Simulation summary

compound & space group & case & theory & remark & lowest photon energy hν with α ≥ 10 μm⁻¹ [eV] & optical reflectance for 589 nm light [%] & RI at 589 nm & optical constant k at λ = 589 nm & RI at 193 nm & optical constant k at λ = 193 nm & observed \\
\hline
cubic KO3Ta & - & As substituting for Ta, 12.5% As & GGA-PBEsol & - & 3.009 & 19.23 & 2.562 & 0.004 & 1.054 & 1.262 & - \\
Ca3NiMnO6 & R-3c & - & GGA-PBEsol & not the ground state & 2.287 & 22.30 & 2.777 & 0.177 & 1.932 & 1.084 & - \\
Pb5S3SeSnTe2 & No. 8 & - & GGA-PBEsol & - & 1.088 & 61.05 & 5.508 & 3.770 & 1.100 & 1.589 & - \\
stannite CdCu2S4Sn & No. 121 & - & r²SCAN & - & 1.581 & 23.33 & 2.596 & 0.782 & 2.197 & 1.841 & - \\
Lu2SnGeO7 & Imma & - & HSE & - & 6.207 & 10.49 & 1.958 & 0.000 & 2.410 & 0.205 & - \\
Al4C3 & No. 12 & - & LAK & - & 4.075 & 21.37 & 2.719 & 0.000 & 2.753 & 2.241 & Al4C3 (hexagonal, R-3m): refractive index 2.7 (at 589 nm) \\
GaInS3 & No. 36 & - & BEEF-vdW & - & 2.700 & 25.41 & 3.025 & 0.147 & 2.024 & 1.718 & - \\
Ag2HgS4Si & No. 31 & - & GGA-PBEsol & - & 2.170 & 28.29 & 3.214 & 0.410 & 2.031 & 1.660 & - \\